Simulation summary

We ran r2SCAN on Y6Cu5Au in Cmmm and found that its N(EF) including spin-orbit coupling is 0.55 per eV per atom.
When Sr8Au3In4N5 in Immm is calculated with r2SCAN, the N(EF) including spin-orbit coupling is 0.17 per eV per atom.
We ran r2SCAN+rVV10 on monoclinic Sn4AsTe2S in P2/m, No. 10 and found that its N(EF) including spin-orbit coupling is 0.34 per eV per atom.
We ran r2SCAN on orthorhombic Pt2Y3Si3 in Cmcm, No. 63 and found that its N(EF) including spin-orbit coupling is 0.26 per eV per atom and its E_coh with spin-orbit coupling is 5.75 eV per atom.